First-principles data

At the HSE06-D3//r2SCAN+rVV10 level, atomic Cl adsorbed on amorphous Si3N4 with 4.3 F and 4.3 NH per nm² (coverage 0.86 per nm²) (remark: not checked against measurements; one small patch, and a learned potential made the glass; the surface is metastable, as it has a lower form; a bond of the surface opens) shows an adsorption energy, defined as E(adsorbate/surface) − E(surface) − E(free adsorbate) of -1.90 eV and an energy of adsorption from half an isolated Cl2 molecule of -0.59 eV.
According to RPBE on r2SCAN geometries, Al on Ti's site in TiB2 [P6/mmm] (remark: not checked against measurements; may not be converged with the cell's size) has an E_sol(Al), μ_Al = E_bulk(Al), μ_Ti = E_bulk(Ti) of 3.26 eV.
At the PBEsol on r2SCAN+rVV10 geometries level, a free-standing (111) film of 5 cation layers cut from polar orthorhombic (Pca21) Hf0.5Zr0.5O2 (polar axis c, Hf and Zr in alternate planes, with 1 NH3 taken up on each face per 45 Å² cell) (remark: not checked against measurements; sensitive to the arrangement of H) shows a vacuum-level shift on going from the negatively to the positively polarised face of -1.39 eV.
According to GGA-PBEsol, tetragonal (P42/nmc) HfO2 with Al on 3.12% of the cation sites and F on 1.56% of the anion sites (stress-free, one quasi-random Hf31AlO63F cell) (remark: not checked against measurements; the tetragonal cell is distorted, and is tetragonal only on average; the atoms moved further after the cell was relaxed, which leaves some stress) has a pseudocubic lattice parameter, shortest axis of 5.042 Å, a median of the three pseudocubic lattice parameters of 5.042 Å and a pseudocubic long-axis length of 5.173 Å.
According to r²SCAN, interstitial O2 in low-density a-InGaZnO4 (4.75 g/cm³) (site next to a void, relaxing at q = 0 to triplet O2 with no O–metal bonds, Fermi level at the CBM, referenced to gas-phase O2) (remark: a learned potential made the glass; not checked against measurements, and a related check on crystals missed; without dispersion; one site in one model; in a larger cell the conduction band may take its electrons) has a formation energy at charge -2 of 0.16 eV.
According to r²SCAN, a free-standing 3.08 nm thick (111) film of Ag [Fm-3m] (13 atomic layers) (remark: not checked against measurements) has an excess energy with respect to bulk at 0 K of 0.064 eV atom⁻¹ and an excess energy per unit nominal surface area at 0 K of 0.91 J m⁻².
According to r2SCAN+rVV10, a cluster of 2 tungsten atoms on the (101) face of α-cristobalite SiO2 bearing 4.9 silicon-bound CH3 groups per square nanometer (most stable configuration found, no reaction with the surface) (remark: this method missed its lab check) has a formation energy per atom with respect to bulk metal of 6.11 eV and an average binding energy per atom of the supported cluster, free-atom reference (positive = bound) of 2.24 eV.
At the RPBE ΔSCF on r2SCAN+rVV10 geometries level, a C atom (bonded to 3 H and N; one of 4 alike) of intact adsorbed SiH2(NMe2)2 on bare RuAl(110) (coverage 1.00 per nm²) (remark: not checked against measurements; at best metastable, as a reacted form is lower) shows a core-level C 1s binding-energy shift (relative to C bonded to 3 H and N in gaseous SiH2(NMe2)2, after adding the adsorbate-free surface's work function) of -1.48 eV.
According to HSE06 (partly with r2SCAN force constants) + T-matrix and Boltzmann transport, P on O's site in β-Ga2O3 [C2/m] (threefold (two tetrahedral Ga neighbors) O site, charge -1, P relaxed off the site, no free-carrier scattering, 1e20 defects/cm³, averaged over directions) (remark: the same calculation in r2SCAN missed its lab check on dopants that give free carriers; the defect's scattering is probably a little low) has a LTC at room temperature with the defect modelled solely by changes in interatomic force constants of 12.8 W m-1 K-1.
At the r2SCAN-D4//ωB97X-D3(BJ) level, the gas-phase dissociation AlCpH2 → AlCpH + H (remark: not checked against measurements) shows a bond strength (BDE, 0 K) of 3.18 eV.
At the RPBE ΔSCF on r2SCAN+rVV10 geometries level, a surface Si atom (bonded to H, 4 Ni and Si; 0.1 Å above the adsorbate-free surface's top heavy atom) beside reacted trisilylamine (split into H7NSi3 (on Ni and Si), H (on Si) and H (on Ni)) on pristine NiSi(010) in the Pnma setting with b as the smallest lattice parameter (surface coverage 0.89 nm⁻²) (remark: its lab check passed, but had no case like this; the thin slab distorts; the surface is metastable, as it has a lower form; other products may be lower) shows an EB(Si 2p3/2) (EF = 0, calibrated to one experimental line) of 99.30 eV and a Si 2p3/2 CLS relative to the substrate component of -0.37 eV.
At the r2SCAN+rVV10 level, an m-ZrO2 (001) slab in vacuum (P21/c, 6 cation layers) (2 Cl in place of one O, substitution density 1 per 27 Å² on each surface) (remark: not checked against measurements) shows an average bond length of 4-fold coordinated surface O of 2.20 Å and a mean net Bader charge of surface O coordinated to 4 metal atoms of -1.34 e.